First-principles data

A substitutional rhodium impurity at the tellurium site (Rh_Te) in orthorhombic TeSeO4 [Ima2, orthorhombic] was studied in the study of a defect (r2SCAN, against HSE06's band edges), where its defect formation energy at mid-gap under the most favorable growth conditions equals 1.86 eV.

Chlorine at an interstitial site (Cl_i) in triclinic FeGeSi30 [P1, triclinic] was studied in the study of a defect (r2SCAN, against HSE06's band edges), where its defect formation energy at mid-gap under the most favorable growth conditions equals 2.99 eV and its interstitial formation energy at mid-gap (elemental reference) equals 1.19 eV.

Within the study of a defect (r2SCAN, against HSE06's band edges), silver at an interstitial site (Ag_i) in orthorhombic Ca5Zr3F22 [P21212, orthorhombic] is found to have a defect formation energy at mid-gap under the most favorable growth conditions of 2.47 eV and an E_f(Ag_i) at E_F = E_VBM + E_g/2 with μ_Ag at its elemental value of 2.47 eV.

Cu on Sn's site in K2SnSe2 [P21/c] was studied in the study of a defect (r2SCAN+rVV10, against HSE06's band edges, with one trapped carrier's self-interaction removed), where its defect formation energy at mid-gap under the most favorable growth conditions equals 0.69 eV and its defect formation energy at mid-gap on the lowest-energy site under the most favorable growth conditions equals 0.69 eV.

Fluorine at an interstitial site (F_i) in orthorhombic Y3AlO6 [Cmc21, orthorhombic] was studied in the study of a defect (r2SCAN, against HSE06's band edges), where its defect formation energy at mid-gap under the most favorable growth conditions equals 0.51 eV and its interstitial formation energy at mid-gap (elemental reference) equals -2.99 eV.

Within the study of a defect (r2SCAN+rVV10, against HSE06's band edges), a substitutional arsenic impurity at the sulfur site (As_S) in monoclinic SrSI [C2/m, monoclinic] is found to have a defect formation energy at mid-gap under the most favorable growth conditions of 2.70 eV.

Within the study of a defect (r2SCAN, against HSE06's band edges), a substitutional phosphorus impurity at the sulfur site (P_S) in monoclinic Cu2SiS3 is found to have a defect formation energy at mid-gap under the most favorable growth conditions of 0.64 eV.

A substitutional lithium impurity at the cadmium site (Li_Cd) in rhombohedral Cd4ZnS5 [R3m, rhombohedral] was studied in the study of a defect (r2SCAN, against HSE06's band edges), where its defect formation energy at mid-gap under the most favorable growth conditions equals 0.29 eV.

Within the study of a defect (r2SCAN+rVV10, against HSE06's band edges), cobalt at an interstitial site (Co_i) in rhombohedral aluminum monosulfide [R3m, rhombohedral] is found to have a defect formation energy at mid-gap under the most favorable growth conditions of 1.76 eV and an interstitial formation energy at mid-gap (elemental reference) of 0.24 eV.

Bromine at an interstitial site (Br_i) in monoclinic bismuth(III) telluride [C2/m, monoclinic] was studied in the study of a defect (r2SCAN+rVV10, against HSE06's band edges), where its defect formation energy at mid-gap under the most favorable growth conditions equals 1.21 eV and its interstitial formation energy at mid-gap (elemental reference) equals 0.07 eV.

Lithium at an interstitial site (Li_i) in rhombohedral MgIn2N2 [R-3m, rhombohedral] was studied in the study of a defect (r2SCAN, against HSE06's band edges), where its defect formation energy at mid-gap under the most favorable growth conditions equals 0.99 eV and its interstitial formation energy at mid-gap (elemental reference) equals 0.06 eV.

Within the study of a defect (r2SCAN, against HSE06's band edges), a substitutional manganese impurity at the gallium site (Mn_Ga) in tetragonal Sr3Ga2O6 [I4/mmm, tetragonal] is found to have a defect formation energy at mid-gap under the most favorable growth conditions of -0.26 eV.